First-principles data

hexagonal La₃Cd₅Zn (P6̄2m, hexagonal); r²SCAN (remark: the magnetic order is undecided); net magnetization 0.05 μB/atom
cubic Nb₃Re (Fm3̄m, cubic); r²SCAN; net magnetization 0.00 μB/atom
orthorhombic RbGeI₃ (Pna2₁, orthorhombic); r2SCAN+rVV10; net magnetization 0.00 μB/atom
Rb2Na3Mg2Sb6 (P4mm); r²SCAN; net magnetization 0.00 μB/atom
tetragonal La₃Ir₄Ge₁₆ (I4/mmm, tetragonal); r²SCAN; net magnetization 0.00 μB/atom
orthorhombic Cs₂PbSe₂ (Ibam, orthorhombic); r²SCAN; net magnetization 0.00 μB/atom
tetragonal LiSrAuSnP (P4/nmm, tetragonal); r²SCAN; net magnetization 0.00 μB/atom
TlNi2Se3 (R-3m); r2SCAN+rVV10; net magnetization 0.00 μB/atom
Na3NbS4 (I-43m); r2SCAN+D3; net magnetization 0.00 μB/atom
rhombohedral ordered K₀.₅Na₀.₅H (R3̄m, rhombohedral); r2SCAN+rVV10; net magnetization 0.00 μB/atom
monoclinic RbGeH₃ (Cm, monoclinic); r2SCAN+rVV10; net magnetization 0.00 μB/atom
tetragonal Zn₂PtO₄ (P4₁22, tetragonal); HSE; net magnetization 0.00 μB/atom
Sn3O4 (Aea2); r²SCAN; net magnetization 0.00 μB/atom
cubic Mg₂PdP (Fm3̄m, cubic); r²SCAN; net magnetization 0.00 μB/atom
Zr2BeSi3 (P-6m2); r²SCAN; net magnetization 0.00 μB/atom
orthorhombic RhBeB (Pmn2₁, orthorhombic); r²SCAN; net magnetization 0.00 μB/atom
orthorhombic PrRe₂C₂ (Fddd, orthorhombic); r²SCAN (remark: 4f moments left out); net magnetization 0.00 μB/atom
tetragonal PbZnO₂ (P4mm, tetragonal); r²SCAN; net magnetization 0.00 μB/atom
ZnO; HSE; net magnetization 0.00 μB/atom [lab value: ZnO (P63mc): saturation moment per atom = 0.0045 μB (298 K, defect-induced magnetism, 480 nm thick film, maximum versus thickness; bulk is diamagnetic, SQUID magnetometry)]
tetragonal CsTlI₂ (P4/mmm, tetragonal); r2SCAN+rVV10; net magnetization 0.00 μB/atom
monoclinic ordered K₀.₅Na₀.₅SbS₂ (C2, monoclinic); r2SCAN+rVV10; net magnetization 0.00 μB/atom
Zn4GaAl (P63/mmc); GGA-PBEsol; net magnetization 0.00 μB/atom
Ca5As3 (P63/mcm); r2SCAN+rVV10; net magnetization 0.12 μB/atom
orthorhombic CsCu₂I₃ (Cmcm, orthorhombic); r2SCAN+rVV10; net magnetization 0.00 μB/atom
tetragonal NiCu₂Au (P4/mmm, tetragonal); r²SCAN (remark: the magnetic order is undecided); net magnetization 0.02 μB/atom
tetragonal Li₈Pb₅ (I4/mmm, tetragonal); GGA-PBEsol; net magnetization 0.00 μB/atom
orthorhombic Na₃(N₃)₂F (Immm, orthorhombic); HSE; net magnetization 0.00 μB/atom
trigonal Na₂Li₄Br₃Cl₃ (P3m1, trigonal); r²SCAN; net magnetization 0.00 μB/atom
tetragonal LaCoSiH (P4/nmm, tetragonal); r²SCAN; net magnetization 0.00 μB/atom
β-Ga2Se3 (Cc); optB86b-vdW; net magnetization 0.00 μB/atom
tetragonal Na₂LiNbS₄ (I4̄, tetragonal); r2SCAN+rVV10; net magnetization 0.00 μB/atom
tetragonal Tc₃Fe₂RuGe₂ (P4̄m2, tetragonal); r²SCAN; net magnetization 0.70 μB/atom